Computed values

At the r2SCAN+U level, barium vanadium fluoride (BaV₂F₇) in No. 14 shows an electron effective mass along the b axis of 33 m₀.
At the r²SCAN level, NaB(OH)₄ in No. 19 shows a me* of 0.54 m₀.
According to r2SCAN+U, FeTiRuO6 in P-31c has a theoretical smallest direct band-gap energy Eg,dir of 1.43 eV.
According to r2SCAN+rVV10, BaAsN in C2/m has an interband imaginary permittivity ε″ at 3 eV of 5.1 and an interband imaginary permittivity ε″ at 5 eV of 6.9.
According to r2SCAN+U shifted to the HSE06 gap, magnesium manganese molybdenum oxide (Mg₂MnMoO₆) in No. 1 has a n∞ of 2.52, a high-frequency relative permittivity of 6.36, a n at 589 nm of 2.50, an optical anisotropy Δn in the long-wavelength limit of 0.288, a 589 nm birefringence of 0.782 and a direct-transition absorption onset at α = 1 × 10⁴ cm⁻¹ of 1.31 eV.
At the r²SCAN level, YCu₁₀Zn₂ intermetallic in No. 69 shows a heat of formation of -0.11 eV/atom.
At the r2SCAN+rVV10 level, thallium lead neptunium chloride (TlPb₂NpCl₈) in No. 47 shows a me* of 22.00 m₀.
At the r2SCAN+rVV10 level, tantalum selenide (Ta₂Se₉) in No. 15 shows a heat of formation of -0.52 eV/atom.
At the r²SCAN level, YRhBN in No. 129 shows a Drude plasma frequency of 3.28 eV, an rms Fermi velocity ⟨v_F²⟩^(1/2) of 4.25 ×10⁵ m/s, a bulk resistivity × electron mean free path of 22.7 ×10⁻¹⁶ Ω m², a smallest intraband plasma frequency of 3.26 eV, a ħω_p (max) of 3.31 eV and an electrical resistivity times electron mean free path (ρ·λ) for transport along the best axis of 20.8 ×10⁻¹⁶ Ω m².
At the r²SCAN level, Cu₂MgSiSe₂S₂ in No. 42 shows an incompressibility of 73 GPa.
At the HSE level, C8H14AgNO5S in P-1 shows a theoretical band gap of 4.31 eV.
At the r2SCAN+rVV10 level, C₁₆H₄₈Si₈ in No. 2 shows a conduction-band density-of-states effective mass of 10 m₀, a NC (300 K) of 8.2e+20 cm^-3, a ΔE to next CB of 0.24 eV, a hole mass of 12 m₀, a valence-band density-of-states effective mass of 9.9 m₀ and an effective density of states for holes at T = 300 K of 7.8e+20 cm^-3.
According to r2SCAN shifted to the HSE06 gap, lithium cadmium oxide (Li₂Cd₂O₃) in No. 12 has a RI at 589 nm (37° from the c axis) of 2.07, an index of refraction at 12° to the a-axis for a wavelength of 589 nm of 2.24 and an index of refraction along b at a wavelength of 589 nm of 2.24.
At the r²SCAN level, Sr₈In₃ intermetallic in No. 2 shows an avg. Bader charge (Sr) of 1.12 e and an avg. Bader charge (In) of -2.98 e.
At the r²SCAN level, RbH₂PO₂ in No. 62 shows a conduction-band density-of-states effective mass of 2.3 m₀, a NC (300 K) of 8.5e+19 cm^-3, a ΔE to next CB of 0.00 eV, a hole mass of 6.5 m₀, a valence-band density-of-states effective mass of 13 m₀ and an effective density of states for holes at T = 300 K of 1.2e+21 cm^-3.
At the r2SCAN+U level, TbCrO4 in I41/a (remark: 4f levels left out) shows a theoretical band gap of 0.47 eV.
At the r²SCAN level, Ba₃Sr₆Zn intermetallic in No. 164 shows a relative change in magnetic moment per unit volumetric strain, (dM/M)/(dV/V) of 0.16 and a modulus of hydrostatic compression of 11.2 GPa.
At the r²SCAN level, Gd₂GeO₅ in No. 62 shows an electric field gradient Vzz at Ge of 8.95 ×10²¹ V/m², a ηQ(Ge) of 0.56, a Ge quadrupolar coupling magnitude of 42.4 MHz and a highest Ge NQR frequency of 6.88 MHz.
According to r²SCAN, strontium rhenium oxide (Sr₃ReO₆) in No. 14 has a theoretical total gap width in the non-metallic spin channel of 2.66 eV.
According to r2SCAN+rVV10 shifted to the HSE06 gap, rubidium sodium silver bromide (RbNaAg₂Br₄) in No. 23 has an index of refraction for a-polarized light (589 nm) of 1.98, an index of refraction along b at a wavelength of 589 nm of 1.96 and a refractive index nc at 589 nm of 1.85.
At the r²SCAN level, lanthanum nickel rhodium antimonide (La₂NiRh₃Sb₄) in No. 115 shows an interband imaginary permittivity ε″ at 3 eV of 9.8 and an interband imaginary permittivity ε″ at 5 eV of 8.0.
According to r²SCAN, PrNi4Cd in F-43m has an incompressibility of 133 GPa.
According to r²SCAN, La₆AuIn₂ intermetallic in No. 189 has a theoretical band gap of 0.00 eV.
At the r²SCAN level, MnPd₅Zn₄ intermetallic in No. 123 shows a relative change in magnetic moment per unit volumetric strain, (dM/M)/(dV/V) of 0.36 and a modulus of hydrostatic compression of 156 GPa.